Relaxed structures from a DFT study of these cases:
- tetrakis(dimethylamido)hafnium adsorbed on a full inhibitor layer of imidazole (bound by imidazole + OH* → C3H3N2* + H2O; 3.3 per nm²) on amorphous HfO2 with 6.7 OH per nm²
- the reaction O-H* + Hf(NMe2)4 → O-Hf(NMe2)3* + HNMe2 (Hf(NMe2)4 = tetrakis(dimethylamido)hafnium) at a full inhibitor layer of imidazole (bound by imidazole + OH* → C3H3N2* + H2O; 3.3 per nm²) on amorphous HfO2 with 6.7 OH per nm²
- the reaction Hf(NMe2)4 → HfC8H24N4(H)* (in which the surface's O-H bond parts, with what it took from the surface in brackets; Hf(NMe2)4 = tetrakis(dimethylamido)hafnium) at a full inhibitor layer of imidazole (bound by imidazole + OH* → C3H3N2* + H2O; 3.3 per nm²) on amorphous HfO2 with 6.7 OH per nm²
- the reaction [C3H3N2]H* + Hf(NMe2)4 → [C3H3N2]Hf(NMe2)3* + HNMe2 (Hf(NMe2)4 = tetrakis(dimethylamido)hafnium) at a full inhibitor layer of imidazole (bound by imidazole + OH* → C3H3N2* + H2O; 3.3 per nm²) on amorphous HfO2 with 6.7 OH per nm²
- tetrakis(dimethylamido)hafnium adsorbed on a full inhibitor layer of imidazole (bound by imidazole + OH* → C3H3N2* + H2O; 3.3 per nm²), less one molecule per cell, on amorphous HfO2 with 6.7 OH per nm²
- the reaction Hf(NMe2)4 → HfC8H24N4(H)* (in which the surface's O-H bond parts, with what it took from the surface in brackets; Hf(NMe2)4 = tetrakis(dimethylamido)hafnium) at a full inhibitor layer of imidazole (bound by imidazole + OH* → C3H3N2* + H2O; 3.3 per nm²), less one molecule per cell, on amorphous HfO2 with 6.7 OH per nm²
- the reaction O-H* + Hf(NMe2)4 → O-Hf(NMe2)3* + HNMe2 (Hf(NMe2)4 = tetrakis(dimethylamido)hafnium) at a full inhibitor layer of imidazole (bound by imidazole + OH* → C3H3N2* + H2O; 3.3 per nm²), less one molecule per cell, on amorphous HfO2 with 6.7 OH per nm²
- the reaction [C3H3N2]H* + Hf(NMe2)4 → [C3H3N2]Hf(NMe2)3* + HNMe2 (Hf(NMe2)4 = tetrakis(dimethylamido)hafnium) at a full inhibitor layer of imidazole (bound by imidazole + OH* → C3H3N2* + H2O; 3.3 per nm²), less one molecule per cell, on amorphous HfO2 with 6.7 OH per nm²

They can include metastable forms and reference structures, such as a clean host or a free molecule. Learned potentials proposed many of the starting structures, and made any amorphous part.

A slab (C17H44Hf29N10O60), relaxed in r2SCAN+rVV10 with the first 49 atoms held:
160
Lattice="11.0452 0 0 -0.3012 10.8186 0 0 0 32.5" pbc="T T F"
H 3.936 6.808 6
O 4.147 7.473 6.655
H 0.503 1.544 7.021
H 2.618 3.776 7.005
O 1.034 0.885 7.479
O 1.971 3.436 7.627
H 6.892 8.544 7.691
O 1.544 9.102 7.869
O 9.528 8.735 8.066
Hf 3.057 7.979 8.209
H 4.377 10.627 8.22
O 2.018 6.307 8.3
O 4.565 9.685 8.312
O 6.901 8.257 8.61
Hf -0.088 9.996 8.559
O 10.165 4.413 8.75
Hf 2.333 1.742 8.914
O 4.261 1.958 8.916
Hf 1.026 4.792 8.981
H 6.879 6.044 8.958
O 9.872 0.572 9.287
O 6.962 5.309 9.578
O 7.571 2.533 9.751
Hf 8.725 8.243 9.782
O 1.72 0.124 9.932
Hf 5.617 9.168 10.042
O 1.548 3.061 10.13
Hf 8.717 4.309 10.109
O 3.958 7.954 10.117
Hf 5.618 2.347 10.356
O 9.403 6.454 10.389
O 10.53 9.066 10.431
O 5.564 0.263 10.567
Hf 8.797 1.012 10.78
O 7.66 9.826 10.836
O 0.983 5.385 10.872
O 5.046 4.194 10.951
O 6.887 7.56 10.973
O 9.74 2.813 11.216
Hf 6.206 5.764 11.69
O 1.466 8.172 11.661
Hf 0.733 10.249 11.7
Hf -0.152 6.857 11.828
Hf 0.517 3.438 11.92
O 7.726 4.499 11.956
O 4.279 2.079 12.061
O 6.846 1.814 12.203
Hf 3.387 7.977 12.179
O 5.192 9.052 12.168
O 9.92 0.169 12.29
O 4.183 6.124 12.324
O 0.967 1.457 12.35
O 10.287 5.022 12.577
O 2.791 10.183 12.562
Hf 5.14 0.308 12.653
Hf 4.05 4.012 12.833
O 9.394 8.098 12.811
Hf 7.374 8.7 12.757
O 2.095 3.834 13.119
O 6.764 6.871 13.461
O 6.663 10.446 13.519
Hf 7.517 3.14 13.553
O 5.833 4.327 13.619
O 0.437 9.902 13.721
O 0.404 6.849 13.885
Hf 10.769 1.046 13.997
O -0.057 3.136 14.201
O 8.868 1.751 14.33
O 3.065 8.127 14.255
O 4.411 0.123 14.586
Hf 10.307 5.156 14.559
Hf 2.234 10.048 14.747
O 8.33 4.728 14.794
O 3.267 5.183 14.835
Hf 10.179 8.579 14.754
O 6.492 1.971 14.911
H 5.829 4.913 14.921
O 7.892 8.702 14.908
O 1.57 1.186 15.113
O 3.911 2.869 15.146
Hf 1.889 3.258 15.099
Hf 7.893 0.146 15.168
Hf 7.521 6.6 15.32
Hf 2.027 6.774 15.419
O 9.616 10.489 15.41
O 9.533 6.812 15.612
O 0.822 5.014 15.788
O 0.993 8.591 15.811
O 5.908 5.371 15.868
Hf 5.053 1.358 16.041
O 6.649 0.192 16.711
Hf 4.121 4.75 16.671
N 3.043 10.501 16.959
O 3.072 6.402 17.05
H 4.411 8.854 17.087
O 2.375 3.572 17.194
H 1.697 4.184 17.507
N 7.314 7.173 17.482
H 6.898 9.253 17.518
O 4.947 2.82 17.589
C 3.829 9.593 17.621
H 2.064 1.212 17.771
C 2.769 0.425 17.984
C 7.273 8.387 18.043
H 10.058 9.726 18.034
H 9.483 1.567 18.09
H 7.904 2.394 18.056
H 10.494 8.011 18.152
H 0.697 9.275 18.213
H 7.54 0.162 18.269
H 4.29 2.597 18.262
H 7.916 5.275 18.302
C 7.789 6.334 18.469
C 10.733 9.014 18.541
C 8.595 1.812 18.678
N 4.727 5.295 18.893
H 3.93 7.283 18.877
N 3.809 9.707 18.939
N 7.94 0.568 19.132
C 2.954 10.759 19.173
N 7.69 8.397 19.318
H 6.077 1.536 19.388
C 4.441 6.489 19.393
H 8.903 2.4 19.542
C 8.019 7.081 19.588
H 5.729 3.599 19.744
C 6.747 0.88 19.949
C 5.358 4.596 19.901
N 10.587 9.09 19.983
H 3.03 0.271 20.176
H 0.696 0.866 20.154
H 5.898 10.779 20.161
H 0.385 7.211 20.44
H 1.531 8.562 20.426
H 0.047 2.491 20.463
Hf 8.886 10.004 20.494
H 8.401 6.784 20.552
N 4.856 6.57 20.665
C 0.502 8.278 20.687
H 7.047 1.372 20.878
C 0.21 1.492 20.905
C 5.439 5.376 21.015
H 4.785 7.4 21.229
N 10.022 0.88 21.356
H 6.164 8.984 21.479
H 0.916 1.633 21.74
H 0.375 8.39 21.767
H 9.089 2.692 21.978
H 5.867 5.205 21.987
N 8.087 9.312 22.234
C 9.398 1.703 22.366
C 6.718 8.893 22.417
H 6.654 7.841 22.747
H 8.514 1.21 22.778
H 10.088 1.904 23.201
H 6.204 9.5 23.179
H 9.845 9.622 23.331
C 8.839 9.219 23.467
H 8.929 8.177 23.811
H 8.36 9.791 24.277

A slab (C17H44Hf29N10O60), relaxed in r2SCAN+rVV10 with the first 49 atoms held:
160
Lattice="11.0452 0 0 -0.3012 10.8186 0 0 0 32.5" pbc="T T F"
H 3.936 6.808 6
O 4.147 7.473 6.655
H 0.503 1.544 7.021
H 2.618 3.776 7.005
O 1.034 0.885 7.479
O 1.971 3.436 7.627
H 6.892 8.544 7.691
O 1.544 9.102 7.869
O 9.528 8.735 8.066
Hf 3.057 7.979 8.209
H 4.377 10.627 8.22
O 2.018 6.307 8.3
O 4.565 9.685 8.312
O 6.901 8.257 8.61
Hf -0.088 9.996 8.559
O 10.165 4.413 8.75
Hf 2.333 1.742 8.914
O 4.261 1.958 8.916
Hf 1.026 4.792 8.981
H 6.879 6.044 8.958
O 9.872 0.572 9.287
O 6.962 5.309 9.578
O 7.571 2.533 9.751
Hf 8.725 8.243 9.782
O 1.72 0.124 9.932
Hf 5.617 9.168 10.042
O 1.548 3.061 10.13
Hf 8.717 4.309 10.109
O 3.958 7.954 10.117
Hf 5.618 2.347 10.356
O 9.403 6.454 10.389
O 10.53 9.066 10.431
O 5.564 0.263 10.567
Hf 8.797 1.012 10.78
O 7.66 9.826 10.836
O 0.983 5.385 10.872
O 5.046 4.194 10.951
O 6.887 7.56 10.973
O 9.74 2.813 11.216
Hf 6.206 5.764 11.69
O 1.466 8.172 11.661
Hf 0.733 10.249 11.7
Hf -0.152 6.857 11.828
Hf 0.517 3.438 11.92
O 7.726 4.499 11.956
O 4.279 2.079 12.061
O 6.846 1.814 12.203
Hf 3.387 7.977 12.179
O 5.192 9.052 12.168
O 9.923 0.17 12.289
O 4.182 6.123 12.324
O 0.97 1.457 12.351
O 10.286 5.021 12.577
O 2.794 10.182 12.565
Hf 5.139 0.309 12.657
Hf 4.05 4.011 12.833
O 9.393 8.098 12.807
Hf 7.373 8.7 12.756
O 2.095 3.834 13.12
O 6.763 6.871 13.458
O 6.662 10.447 13.517
Hf 7.517 3.143 13.551
O 5.833 4.328 13.619
O 0.441 9.902 13.72
O 0.401 6.847 13.883
Hf 10.773 1.046 13.996
O -0.055 3.136 14.202
O 8.871 1.753 14.329
O 3.062 8.125 14.257
O 4.414 0.129 14.594
Hf 10.305 5.155 14.56
Hf 2.237 10.045 14.749
O 8.328 4.726 14.796
O 3.262 5.179 14.843
Hf 10.181 8.575 14.751
O 6.488 1.97 14.9
H 5.822 4.92 14.929
O 7.889 8.702 14.904
O 1.569 1.184 15.12
Hf 1.892 3.26 15.103
Hf 7.897 0.148 15.162
O 3.912 2.866 15.155
Hf 7.518 6.601 15.318
Hf 2.022 6.774 15.422
O 9.619 10.485 15.404
O 9.529 6.812 15.61
O 0.818 5.014 15.791
O 0.984 8.588 15.814
O 5.901 5.38 15.87
Hf 5.068 1.366 16.051
O 6.679 0.218 16.72
Hf 4.115 4.755 16.682
N 3.053 10.455 16.95
O 3.064 6.412 17.053
H 4.459 8.844 17.054
O 2.373 3.575 17.199
H 8.862 2.094 17.527
H 1.695 4.19 17.511
N 7.304 7.187 17.472
H 6.99 9.285 17.506
O 4.993 2.862 17.575
C 3.914 9.607 17.593
H 10.027 0.758 17.697
H 2.137 1.214 17.767
C 2.869 0.448 17.967
C 7.349 8.406 18.021
H 10.251 9.096 18.05
H 7.742 0.192 18.228
C 9.348 1.417 18.243
H 4.412 2.601 18.3
H 7.825 5.265 18.292
H 0.928 9.065 18.408
C 7.765 6.331 18.452
H -0.045 7.587 18.574
C -0.043 8.676 18.732
H 4.061 7.358 18.769
N 4.693 5.319 18.912
N 4.023 9.818 18.897
N 8.331 0.618 18.963
H 9.916 2.008 18.961
H 6.923 2.194 18.951
C 3.48 0.056 19.136
C 4.511 6.562 19.334
N 7.813 8.404 19.278
C 8.077 7.075 19.553
C 7.392 1.517 19.67
H 5.527 3.597 19.893
C 5.256 4.635 19.969
H 3.351 0.462 20.129
H 6.607 0.923 20.143
N 10.711 9.029 20.112
H 0.944 0.667 20.276
H 7.93 2.09 20.425
H 8.478 6.767 20.506
Hf 8.991 10 20.478
N 4.931 6.691 20.599
H 0.47 2.332 20.676
H 1.686 9.004 20.707
C 0.494 1.293 21.048
C 5.408 5.477 21.029
H 0.799 7.507 21.04
C 0.708 8.604 21.015
H 4.944 7.566 21.099
H 6.136 9.423 21.184
N 10.219 0.804 21.394
H 1.164 1.294 21.924
H 5.807 5.328 22.017
H 0.502 8.952 22.03
H 9.531 2.692 22.085
C 6.556 9.336 22.193
N 7.992 9.484 22.173
C 9.638 1.645 22.417
H 6.26 8.354 22.605
H 8.65 1.281 22.706
H 6.073 10.097 22.826
H 10.266 1.673 23.322
C 8.565 9.353 23.492
H 9.64 9.542 23.462
H 8.407 8.345 23.906
H 8.122 10.068 24.203

A slab (C9H20Hf28N6O60), relaxed in r2SCAN+rVV10 with the first 49 atoms held:
123
Lattice="11.0452 0 0 -0.3012 10.8186 0 0 0 30" pbc="T T F"
H 3.936 6.808 6
O 4.147 7.473 6.655
H 0.503 1.544 7.021
H 2.618 3.776 7.005
O 1.034 0.885 7.479
O 1.971 3.436 7.627
H 6.892 8.544 7.691
O 1.544 9.102 7.87
O 9.528 8.735 8.066
Hf 3.057 7.979 8.209
H 4.377 10.627 8.22
O 2.018 6.307 8.3
O 4.565 9.685 8.312
O 6.901 8.257 8.61
Hf -0.088 9.996 8.559
O 10.165 4.413 8.75
Hf 2.333 1.742 8.914
O 4.261 1.958 8.916
Hf 1.026 4.792 8.981
H 6.879 6.044 8.958
O 9.872 0.572 9.287
O 6.962 5.309 9.578
O 7.571 2.533 9.751
Hf 8.725 8.243 9.782
O 1.72 0.124 9.932
Hf 5.617 9.168 10.042
O 1.548 3.061 10.13
Hf 8.717 4.309 10.109
O 3.958 7.954 10.117
Hf 5.618 2.347 10.356
O 9.403 6.454 10.389
O 10.53 9.066 10.431
O 5.564 0.263 10.567
Hf 8.797 1.012 10.78
O 7.66 9.826 10.836
O 0.983 5.385 10.872
O 5.046 4.194 10.951
O 6.887 7.56 10.973
O 9.74 2.813 11.216
Hf 6.206 5.764 11.69
O 1.466 8.172 11.661
Hf 0.733 10.249 11.7
Hf -0.152 6.857 11.828
Hf 0.517 3.438 11.92
O 7.726 4.499 11.956
O 4.279 2.079 12.061
O 6.846 1.814 12.203
Hf 3.387 7.977 12.179
O 5.192 9.052 12.168
O 9.941 0.179 12.275
O 0.986 1.476 12.349
O 4.192 6.139 12.349
O 10.279 5.033 12.587
O 2.788 10.2 12.589
Hf 5.151 0.31 12.673
Hf 4.05 3.966 12.836
O 9.411 8.114 12.815
Hf 7.387 8.697 12.751
O 2.069 3.993 13.101
O 6.809 6.872 13.445
O 6.696 10.452 13.519
Hf 7.472 3.155 13.572
O 5.822 4.369 13.648
O 0.435 9.91 13.721
O 0.422 6.845 13.896
Hf 10.756 1.059 13.988
O -0.048 3.142 14.179
O 8.838 1.765 14.342
O 3.03 8.109 14.256
O 4.466 0.022 14.631
Hf 10.32 5.15 14.569
O 3.854 2.719 14.665
Hf 2.234 10.067 14.742
O 8.335 4.724 14.825
Hf 10.176 8.612 14.759
O 6.452 1.897 14.911
H 5.737 5.128 14.916
O 7.909 8.716 14.905
Hf 1.893 3.297 15.034
O 3.266 5.139 14.992
O 1.547 1.21 15.07
Hf 7.861 0.175 15.183
Hf 7.579 6.635 15.323
Hf 1.984 6.814 15.441
O 9.586 10.522 15.377
O 9.584 6.819 15.6
O 0.844 4.978 15.813
O 5.828 5.629 15.833
O 0.99 8.631 15.832
Hf 4.806 1.55 15.949
O 6.543 0.302 16.786
Hf 4.14 4.998 16.799
N 3.217 0.042 16.978
O 2.831 3.284 17.011
H 6.339 3.351 17.143
O 3.039 6.587 17.109
O 5.391 3.197 17.213
H 4.398 9.343 17.182
H 5.428 7.786 17.343
N 7.488 7.267 17.45
H 6.251 10.478 17.541
H 1.409 1.068 17.553
C 3.535 9.811 17.621
C 6.403 8.018 17.748
C 2.16 0.351 17.835
H 2.411 3.046 17.842
H 9.532 7.513 18.071
C 8.521 7.884 18.128
N 6.65 9.055 18.542
C 8.001 8.963 18.794
N 2.99 9.464 18.765
C 1.925 10.322 18.904
N 4.688 5.451 19.005
H 3.629 7.324 19.167
H 8.505 9.677 19.427
C 4.359 6.621 19.547
H 6.151 3.977 19.554
C 5.711 4.933 19.778
H 1.26 10.26 19.752
N 5.125 6.855 20.62
C 5.998 5.804 20.784
H 5.127 7.728 21.122
H 6.726 5.777 21.574

A slab (C17H44Hf29N10O60), relaxed in r2SCAN+rVV10 with the first 49 atoms held:
160
Lattice="11.0452 0 0 -0.3012 10.8186 0 0 0 32.5" pbc="T T F"
H 3.936 6.808 6
O 4.147 7.473 6.655
H 0.503 1.544 7.021
H 2.618 3.776 7.005
O 1.034 0.885 7.479
O 1.971 3.436 7.627
H 6.892 8.544 7.691
O 1.544 9.102 7.869
O 9.528 8.735 8.066
Hf 3.057 7.979 8.209
H 4.377 10.627 8.22
O 2.018 6.307 8.3
O 4.565 9.685 8.312
O 6.901 8.257 8.61
Hf -0.088 9.996 8.559
O 10.165 4.413 8.75
Hf 2.333 1.742 8.914
O 4.261 1.958 8.916
Hf 1.026 4.792 8.981
H 6.879 6.044 8.958
O 9.872 0.572 9.287
O 6.962 5.309 9.578
O 7.571 2.533 9.751
Hf 8.725 8.243 9.782
O 1.72 0.124 9.932
Hf 5.617 9.168 10.042
O 1.548 3.061 10.13
Hf 8.717 4.309 10.109
O 3.958 7.954 10.117
Hf 5.618 2.347 10.356
O 9.403 6.454 10.389
O 10.53 9.066 10.431
O 5.564 0.263 10.567
Hf 8.797 1.012 10.78
O 7.66 9.826 10.836
O 0.983 5.385 10.872
O 5.046 4.194 10.951
O 6.887 7.56 10.973
O 9.74 2.813 11.216
Hf 6.206 5.764 11.69
O 1.466 8.172 11.661
Hf 0.733 10.249 11.7
Hf -0.152 6.857 11.828
Hf 0.517 3.438 11.92
O 7.726 4.499 11.956
O 4.279 2.079 12.061
O 6.846 1.814 12.203
Hf 3.387 7.977 12.179
O 5.192 9.052 12.168
O 9.951 0.183 12.272
O 0.994 1.479 12.353
O 4.19 6.134 12.352
O 10.276 5.026 12.577
O 2.79 10.203 12.589
Hf 5.143 0.303 12.667
O 9.398 8.117 12.798
Hf 7.379 8.697 12.753
Hf 4.052 3.966 12.851
O 2.07 3.994 13.12
O 6.786 6.872 13.454
O 6.688 10.457 13.518
Hf 7.479 3.159 13.562
O 5.823 4.346 13.652
O 0.438 9.91 13.715
O 0.391 6.866 13.879
Hf 10.776 1.063 13.991
O -0.042 3.14 14.198
O 3.033 8.114 14.237
O 8.848 1.753 14.32
O 4.461 0 14.645
Hf 10.302 5.151 14.556
O 3.855 2.706 14.739
Hf 10.166 8.6 14.746
Hf 2.225 10.05 14.743
O 8.321 4.713 14.825
O 6.478 1.906 14.923
O 7.91 8.722 14.892
O 3.281 5.136 15.035
H 5.694 5.086 15.038
O 1.572 1.202 15.091
Hf 1.901 3.321 15.077
Hf 7.895 0.159 15.17
Hf 7.547 6.598 15.32
Hf 1.976 6.796 15.398
O 9.604 10.519 15.376
O 9.552 6.813 15.578
O 0.825 5.022 15.768
O 0.989 8.635 15.815
Hf 4.876 1.508 15.932
O 5.82 5.572 15.93
O 6.593 0.303 16.792
Hf 4.069 5.036 16.931
O 2.566 3.536 17.129
O 2.947 6.638 17.089
N 2.923 10.816 17.115
H 5.456 7.882 17.325
H 1.409 1.135 17.36
O 5.112 3.082 17.395
N 7.501 7.312 17.413
H 6.333 10.47 17.539
C 6.442 8.079 17.726
C 2.159 0.535 17.843
H 2.697 2.823 17.766
H 5.999 3.138 17.765
H 4.402 9.414 17.775
H 9.553 7.471 18.039
C 3.532 9.995 18.02
C 8.557 7.877 18.101
N 6.726 9.091 18.542
C 8.077 8.956 18.791
N 4.705 5.793 18.971
C 2.204 0.04 19.109
H 3.075 7.151 19.095
H 1.236 8.254 19.121
N 2.972 9.996 19.225
H 8.606 9.635 19.441
C 4.017 6.832 19.496
H 6.613 4.981 19.577
H 4.906 1.028 19.743
H 6.686 0.973 19.754
C 5.841 5.713 19.755
H 1.54 0.224 19.937
H 0.647 6.794 19.934
C 0.782 7.883 20.041
H -0.23 8.316 20.112
H 5.694 9.684 20.113
C 5.782 0.836 20.36
N 4.624 7.423 20.518
C 5.796 6.71 20.689
N 5.434 10.286 20.908
H 5.796 1.563 21.169
N 1.569 8.201 21.212
H 6.509 6.949 21.461
Hf 3.362 9.175 21.512
H 7.477 10.412 21.51
C 6.502 10.11 21.909
H 1.23 1.342 21.984
H 0.622 10.41 22.079
H 6.544 9.068 22.219
N 2.945 0.133 22.307
H 3.549 2.171 22.298
H 0.794 6.569 22.329
C 0.894 7.664 22.385
C 1.529 0.403 22.483
H -0.126 8.073 22.475
H 3.82 6.348 22.648
H 6.287 10.716 22.79
H 4.761 1.025 22.897
C 3.693 1.237 22.867
H 1.435 7.912 23.299
N 3.965 8.347 23.302
H 1.271 0.523 23.547
C 4.088 6.921 23.535
H 5.112 6.634 23.826
H 3.379 1.449 23.901
H 3.426 6.6 24.354
H 4.105 10.133 24.404
C 4.219 9.058 24.536
H 5.237 8.866 24.914
H 3.526 8.746 25.334

A slab (C15H37Hf29N9O60), relaxed in r2SCAN+rVV10 with the first 49 atoms held:
150
Lattice="11.0452 0 0 -0.3012 10.8186 0 0 0 32.5" pbc="T T F"
H 3.936 6.808 6
O 4.147 7.473 6.655
H 0.503 1.544 7.021
H 2.618 3.776 7.005
O 1.034 0.885 7.479
O 1.971 3.436 7.627
H 6.892 8.544 7.691
O 1.544 9.102 7.869
O 9.528 8.735 8.066
Hf 3.057 7.979 8.209
H 4.377 10.627 8.22
O 2.018 6.307 8.3
O 4.565 9.685 8.312
O 6.901 8.257 8.61
Hf -0.088 9.996 8.559
O 10.165 4.413 8.75
Hf 2.333 1.742 8.914
O 4.261 1.958 8.916
Hf 1.026 4.792 8.981
H 6.879 6.044 8.958
O 9.872 0.572 9.287
O 6.962 5.309 9.578
O 7.571 2.533 9.751
Hf 8.725 8.243 9.782
O 1.72 0.124 9.932
Hf 5.617 9.168 10.042
O 1.548 3.061 10.13
Hf 8.717 4.309 10.109
O 3.958 7.954 10.117
Hf 5.618 2.347 10.356
O 9.403 6.454 10.389
O 10.53 9.066 10.431
O 5.564 0.263 10.567
Hf 8.797 1.012 10.78
O 7.66 9.826 10.836
O 0.983 5.385 10.872
O 5.046 4.194 10.951
O 6.887 7.56 10.973
O 9.74 2.813 11.216
Hf 6.206 5.764 11.69
O 1.466 8.172 11.661
Hf 0.733 10.249 11.7
Hf -0.152 6.857 11.828
Hf 0.517 3.438 11.92
O 7.726 4.499 11.956
O 4.279 2.079 12.061
O 6.846 1.814 12.203
Hf 3.387 7.977 12.179
O 5.192 9.052 12.168
O 9.973 0.181 12.261
O 1.013 1.481 12.36
O 4.193 6.141 12.35
O 10.276 5.024 12.589
O 2.804 10.194 12.596
Hf 5.144 0.311 12.675
Hf 7.381 8.708 12.742
Hf 4.051 3.968 12.849
O 9.401 8.114 12.785
O 2.068 4.008 13.121
O 6.793 6.888 13.453
O 6.672 10.462 13.517
Hf 7.495 3.177 13.562
O 5.827 4.36 13.645
O 0.443 9.906 13.702
O 0.382 6.862 13.89
Hf 10.806 1.07 13.999
O -0.027 3.146 14.214
O 3.026 8.096 14.239
O 8.882 1.759 14.27
Hf 10.294 5.154 14.573
O 4.418 0.046 14.711
O 3.863 2.727 14.677
Hf 10.171 8.595 14.734
Hf 2.235 10.011 14.687
O 8.308 4.74 14.84
O 7.925 8.747 14.862
O 6.561 1.93 14.955
H 5.667 5.177 15.04
Hf 7.924 0.174 15.146
O 1.596 1.192 15.119
Hf 1.914 3.324 15.09
O 3.265 5.153 15.057
Hf 7.53 6.666 15.328
Hf 1.972 6.782 15.441
O 9.627 10.521 15.371
O 9.54 6.833 15.604
O 0.818 5.02 15.798
O 0.972 8.625 15.803
Hf 4.904 1.614 15.927
O 5.791 5.681 15.916
O 6.628 0.229 16.746
Hf 4.073 5.054 16.958
H 1.562 10.71 16.976
O 2.672 3.479 17.111
O 2.935 6.652 17.15
O 5.35 3.258 17.221
H 6.286 3.484 17.207
N 7.397 7.525 17.39
H 6.277 10.4 17.465
C 2.503 10.581 17.492
H 2.88 2.672 17.618
H 5.342 8.076 17.631
N 3.664 0.843 17.688
H 9.476 7.45 17.945
C 6.358 8.124 18
C 8.492 7.817 18.183
C 2.861 9.596 18.381
H 2.408 8.626 18.492
C 4.474 0.441 18.687
H 5.27 1.05 19.081
N 4.661 5.502 19.06
N 6.706 8.775 19.116
N 3.925 10.022 19.133
C 8.063 8.571 19.236
H 8.022 0.263 19.37
H 7.229 1.845 19.437
H 6.419 4.305 19.43
H 3.33 7.117 19.405
C 5.86 5.191 19.682
C 4.244 6.625 19.682
C 7.59 0.994 20.051
H 8.62 8.957 20.075
C 6.117 6.147 20.619
N 5.085 7.065 20.611
H 8.403 1.402 20.674
H 2.297 8.842 20.817
N 6.534 0.428 20.852
Hf 5.416 9.34 21.035
H 5.625 2.319 21.171
H 6.962 6.26 21.276
C 6.02 1.459 21.74
C 2.367 9.22 21.836
H 1.721 10.11 21.902
N 3.734 9.513 22.202
H 8.197 10.244 22.203
H 5.208 1.081 22.362
H 6.805 1.854 22.404
H 1.932 8.458 22.501
N 6.715 8.797 22.531
H 8.814 8.689 22.808
C 7.981 9.409 22.87
H 5.44 7.284 23.251
H 7.167 6.958 23.496
C 6.4 7.748 23.482
C 3.796 9.884 23.603
H 3.2 10.788 23.807
H 7.979 9.795 23.902
H 4.824 10.083 23.909
H 3.399 9.086 24.249
H 6.344 8.148 24.506

A slab (C17H44Hf29N10O60), relaxed in r2SCAN+rVV10 with the first 49 atoms held:
160
Lattice="11.0452 0 0 -0.3012 10.8186 0 0 0 32.5" pbc="T T F"
H 3.936 6.808 6
O 4.147 7.473 6.655
H 0.503 1.544 7.021
H 2.618 3.776 7.005
O 1.034 0.885 7.479
O 1.971 3.436 7.627
H 6.892 8.544 7.691
O 1.544 9.102 7.869
O 9.528 8.735 8.066
Hf 3.057 7.979 8.209
H 4.377 10.627 8.22
O 2.018 6.307 8.3
O 4.565 9.685 8.312
O 6.901 8.257 8.61
Hf -0.088 9.996 8.559
O 10.165 4.413 8.75
Hf 2.333 1.742 8.914
O 4.261 1.958 8.916
Hf 1.026 4.792 8.981
H 6.879 6.044 8.958
O 9.872 0.572 9.287
O 6.962 5.309 9.578
O 7.571 2.533 9.751
Hf 8.725 8.243 9.782
O 1.72 0.124 9.932
Hf 5.617 9.168 10.042
O 1.548 3.061 10.13
Hf 8.717 4.309 10.109
O 3.958 7.954 10.117
Hf 5.618 2.347 10.356
O 9.403 6.454 10.389
O 10.53 9.066 10.431
O 5.564 0.263 10.567
Hf 8.797 1.012 10.78
O 7.66 9.826 10.836
O 0.983 5.385 10.872
O 5.046 4.194 10.951
O 6.887 7.56 10.973
O 9.74 2.813 11.216
Hf 6.206 5.764 11.69
O 1.466 8.172 11.661
Hf 0.733 10.249 11.7
Hf -0.152 6.857 11.828
Hf 0.517 3.438 11.92
O 7.726 4.499 11.956
O 4.279 2.079 12.061
O 6.846 1.814 12.203
Hf 3.387 7.977 12.179
O 5.192 9.052 12.168
O 9.934 0.162 12.272
O 0.97 1.461 12.336
O 4.186 6.124 12.326
O 10.28 5.026 12.564
O 2.791 10.189 12.569
Hf 5.149 0.304 12.655
Hf 4.047 4.017 12.827
O 9.4 8.1 12.804
Hf 7.381 8.694 12.759
O 2.092 3.853 13.114
O 6.773 6.868 13.458
O 6.684 10.449 13.533
Hf 7.486 3.133 13.578
O 5.815 4.31 13.649
O 0.438 9.901 13.715
O 0.414 6.849 13.879
Hf 10.761 1.048 13.976
O -0.072 3.136 14.179
O 8.846 1.727 14.299
O 3.052 8.124 14.253
Hf 10.297 5.149 14.54
O 4.435 0.077 14.595
Hf 2.226 10.056 14.74
O 8.322 4.714 14.79
O 3.263 5.191 14.849
Hf 10.183 8.587 14.751
O 7.911 8.71 14.893
O 6.512 1.901 14.992
H 5.788 5.013 14.957
O 1.566 1.205 15.058
O 3.898 2.86 15.102
Hf 1.862 3.272 15.081
Hf 7.903 0.139 15.187
Hf 7.55 6.597 15.329
Hf 2.013 6.783 15.427
O 9.612 10.504 15.376
O 9.554 6.8 15.575
O 0.815 5.014 15.764
O 0.989 8.608 15.818
O 5.873 5.473 15.886
Hf 4.924 1.41 16.033
Hf 4.09 4.772 16.7
O 6.576 0.162 16.793
H 10.426 2.38 17.019
H 4.266 9.042 16.975
N 2.981 10.749 16.963
H 8.665 2.241 17.146
O 3.013 6.378 17.089
O 2.36 3.559 17.162
N 7.541 7.32 17.426
O 4.975 2.878 17.544
H 1.669 4.151 17.491
H 5.455 7.7 17.523
C 3.501 9.59 17.503
H 6.292 10.341 17.555
H 1.728 1.196 17.75
C 9.601 2.204 17.733
H 8.499 4.603 17.671
H 10.254 4.849 17.659
C 6.446 7.995 17.833
C 2.33 0.317 17.902
H 9.616 7.675 17.885
C 8.593 7.986 18.027
H 9.727 1.187 18.12
C 9.409 4.527 18.287
H 4.821 2.756 18.484
N 6.699 9.03 18.629
N 2.981 9.241 18.657
N 9.592 3.183 18.797
N 4.885 5.361 18.798
C 8.072 9.02 18.758
C 2.049 10.221 18.916
H 6.657 4.157 19.012
H 9.304 5.248 19.101
H 3.587 7.022 19.22
H 8.59 9.763 19.348
C 6.069 4.973 19.395
H 1.73 2.861 19.532
C 4.443 6.413 19.478
H 1.443 10.202 19.81
H 7.126 1.954 20.094
H 6.962 0.196 20.178
C 6.34 5.805 20.437
N 5.292 6.695 20.477
C 1.891 2.679 20.595
H 2.578 1.824 20.68
C 7.257 1.084 20.753
Hf 9.729 2.656 20.765
H 2.406 3.557 21.018
H 5.231 7.521 21.049
H 7.173 5.84 21.116
N 8.635 1.005 21.222
N 0.637 2.427 21.267
H 10.621 5.378 21.262
H 6.548 1.197 21.588
H 8.288 9.74 21.585
H 9.251 6.286 21.902
N 9.046 4.168 21.966
C 9.851 5.371 22.041
C 8.55 10.685 22.084
H 9.599 10.623 22.382
C 0.822 2.17 22.682
H 1.393 1.246 22.861
H 7.503 3.17 22.974
H 10.363 5.465 23.011
H 7.938 10.746 22.998
C 8.106 4.076 23.061
H 7.414 4.933 23.09
H 10.901 2.055 23.192
H 1.356 2.992 23.183
H 8.616 4.054 24.037
